Calculated properties

formula & space group & case & theory & calculated band gap [eV] \\
\hline
monoclinic SrMg$_5$Ge$_2$O & No. 8 & on the lattice of SrMg5Sn2O & DFT-HSE06 & 0.0 \\
WTl2Br6 & Fm-3m, #225 & -2% biaxial strain parallel to (111) & vdW-DF3-opt1 & 0.0 \\